Na$_2$SrHf$_2$N$_4$ (space group #166)
functional: r2SCAN meta-GGA
net moment: 0.0 μB per atom

Sr$_{19}$O$_{18}$(O$_2$) (space group #85)
functional: r2SCAN meta-GGA
net moment: 0.0 μB per atom

NbAg2 (space group Cmme)
functional: r2SCAN meta-GGA
net moment: 0.0 μB per atom

Sc4NbC4 (space group C2/m)
functional: r2SCAN meta-GGA
remark: the magnetic order is undecided
net moment: 0.1 μB per atom

NiSn3V16O48 (space group P1)
functional: r2SCAN meta-GGA
net moment: 0.0 μB per atom

Ba$_4$Lu$_3$HO$_7$I$_2$ (space group #107)
functional: HSEsol
net moment: 0.0 μB per atom

CaBi$_6$S$_9$ (space group #162)
functional: r2SCAN+rVV10
net moment: 0.0 μB per atom

HeAl16 (space group Im-3m)
functional: r2SCAN meta-GGA
net moment: 0.0 μB per atom

Mg$_4$As$_2$O (space group #148)
functional: r2SCAN+rVV10
net moment: 0.0 μB per atom

CrTaO$_4$ (space group #109)
functional: MS2
net moment: 0.0 μB per atom

Na2BeO2 (space group Ibam)
functional: r2SCAN meta-GGA
net moment: 0.0 μB per atom

YZrP$_2$ (space group #123)
functional: r2SCAN meta-GGA
net moment: 0.0 μB per atom

Gd$_2$YO$_3$ClF$_2$ (space group #164)
functional: r2SCAN+rVV10
net moment: 0.0 μB per atom

Ti4Ru3Pt (space group Pmmm)
functional: r2SCAN meta-GGA
net moment: 0.0 μB per atom

NbZnAl$_2$ (space group #139)
functional: r2SCAN meta-GGA
net moment: 0.0 μB per atom

In4Al4SbAs7 (space group P2)
functional: r2SCAN+rVV10
net moment: 0.0 μB per atom

Na$_2$HfO$_3$ (space group #148)
functional: r2SCAN+rVV10
net moment: 0.0 μB per atom

NiCuZn$_2$ (space group #123)
functional: r2SCAN meta-GGA
net moment: 0.0 μB per atom

TaNbSi (space group #189)
functional: r2SCAN meta-GGA
net moment: 0.0 μB per atom

MgIr$_3$O$_6$ (space group #4)
functional: r2SCAN meta-GGA
net moment: 0.0 μB per atom

SrCa$_2$GeI$_2$ (space group #12)
functional: r2SCAN+rVV10
net moment: 0.0 μB per atom

Li$_3$Zr$_{12}$O$_8$N$_8$ (space group #10)
functional: r2SCAN meta-GGA
net moment: 0.0 μB per atom

Co$_2$ScAl$_3$O$_8$ (space group #212)
functional: r2SCAN+U
net moment: 0.0 μB per atom

Y$_3$Ga$_3$Mo$_2$O$_{12}$ (space group #230)
functional: r2SCAN meta-GGA
net moment: 0.0 μB per atom

SrGaSbO (space group Pnma)
functional: r2SCAN+rVV10
net moment: 0.0 μB per atom

Sr$_6$Rh (space group #62)
functional: r2SCAN+D3
remark: the magnetic order is undecided
net moment: 0.1 μB per atom

K2GeAs2 (space group Ibam)
functional: r2SCAN meta-GGA
net moment: 0.0 μB per atom

Rh2NbAl (space group I4/mmm)
functional: revTPSS
net moment: 0.0 μB per atom

tetragonal KSbF$_6$ (space group #132)
functional: r2SCAN meta-GGA
net moment: 0.0 μB per atom

K$_2$Cd$_2$AsI$_3$ (space group #115)
functional: r2SCAN+rVV10
net moment: 0.0 μB per atom

MgPt$_3$ (space group #221)
functional: revTPSS
net moment: 0.0 μB per atom

BiFeO3 (space group R-3)
functional: r2SCAN+U+rVV10
net moment: 0.0 μB per atom
experiment: BiFeO3 (perovskite): saturation moment per atom 0.01 μB (in a saturating field, 5 K, weak ferromagnetism of canted antiferromagnet, epitaxial film, SQUID magnetometry)